Simulation summary

We ran RPBE on a cluster of 3 Sn atoms on the clean (100) surface of distorted cubic TaN (lowest form found, unreacted with the surface) (remark: the same calculation in r2SCAN+rVV10 missed its lab check; a soft, vacancy-free slab, unlike the real crystal) and found that its energy gain per atom on clustering of isolated adatoms (positive if clustering is favourable) is 0.01 eV, its E_(N−1) + E1 − EN (adsorbed clusters and isolated adatom) is -0.01 eV and its Eb/n relative to isolated gas-phase atoms (positive = bound) is 2.68 eV.
We ran RPBE//rev-vdW-DF2 on CCHCHCHCHCC* → CCHCHCCHCC* + H* on Ru(10-15) (remark: not checked against measurements) and found that its energy change of the surface reaction, each species adsorbed on its own is -0.05 eV.
When the Rh adatom on fcc Rh(311) (in a larger cell of 165 sites, ideal cut) is calculated with RPBE (remark: not checked against measurements), the formation energy E_f, bulk reference is 0.36 eV.
When a defect pair of Si replacing In and Mg replacing In in bixbyite diindium trioxide (charge 0, on the In site with 6 O at 2.13 to 2.23 Å, atom: Si with 4 O at 1.66 to 1.70 Å, part of the defect) is calculated with PBEsol ΔSCF on r²SCAN geometries (remark: such values missed their lab check; the frozen core may make Si's shifts 10 to 20% too large), the ΔEB(Si 2p) relative to Si_In (q = +1) is -0.83 eV.
We ran r²SCAN on Si3Ge:Al (P-4m2, [Al] = 3.8×10²⁰ cm⁻³, 3.12% of Ge sites) (ordered alloy, periodic array of neutral dopants, at the undoped r2SCAN lattice, no spin-orbit coupling) (remark: the same calculation in HSE06 missed its lab check) and found that its calculated bandgap shift of the undoped host with the same number of holes and a uniform compensating background is 0.008 eV, its Drude effective mass of the pure host with as many valence-band holes on a homogeneous negative background is 0.324 m0 and its unscreened intraband plasma energy ħω_p of the undoped host cell charged with an equal number of holes in jellium is 1.27 eV.
We ran PBE0-D3(BJ)//ωB97X-D3(BJ) on the gas-phase ligand exchange Rh(cod)Cp + AlH3 → RhH(cod) + AlH2Cp (cod: 1,5-cyclooctadiene) (remark: not checked against measurements; one step's saddle wasn't found in DFT) and found that its singlet TS enthalpy at 298 K with respect to the isolated reactants (step 1 of 2) is -0.1 kJ/mol.
When a defect pair of an interstitial H atom and Ti replacing Si in β-trisilicon tetranitride (space group P63/m, #176) (charge +1, C1 symmetry) is calculated with PBEsol at r²SCAN's lattice, the H-N bond distance at the defect site is 1.101 Å and the H···N distance from the defect H atom to the nearest acceptor it points toward is 1.591 Å.
When gaseous MgCp(NH2) is calculated with PBE0-D3(BJ), the permanent dipole moment is 0.60 D, the HOMO level is -5.94 eV, the calculated HOMO–LUMO gap is 5.38 eV, the E_ZPVE is 282.3 kJ/mol, the absolute entropy at 298 K (standard state) is 371 J/(mol K) and the harmonic wavenumber of the most intense infrared absorption is 806 cm⁻¹.
We ran ωB97M-V//ωB97X-D3(BJ) on the gas-phase ligand exchange TaCl5 + Si2H6 → TaHCl4 + SiH3SiH2Cl (remark: not checked against measurements) and found that its enthalpy of the singlet transition state relative to the separated reactants at 298 K is 72.2 kJ/mol.
We ran LAK on r²SCAN geometries on an O atom (bonded to 2 In and 1 Ga; 2.79 Å from the defect) at interstitial H (charge -1; as H on metal; nearest metals Ga at 1.5 Å, In at 3.0 Å, Ga at 3.2 Å, Ga at 3.4 Å and Ga at 3.5 Å) in InGaZnO4 (amorphous, low density, 4.75 g/cm³) (remark: such values missed their lab check; a learned potential made the glass; usually not the lowest form at this charge) and found that its ¹⁷O quadrupole coupling constant (C_Q) is 4.50 MHz.
We ran ωB97M-V//ωB97X-D3(BJ) on gaseous V(OH)3 (name: trihydroxovanadium) and found that its spin multiplicity of the lowest electronic state is 3.
When gaseous ScI2 (name: scandium diiodide) is calculated with ωB97M-V//ωB97X-D3(BJ), the Sc 3d AO contribution to the ionized MO (vertical ionization) is 71 %, the fraction of the vertically ionized orbital outside the occupied free-atom shells is 29 % and the RMS radius of the orbital vacated by vertical ionization is 1.1 Å.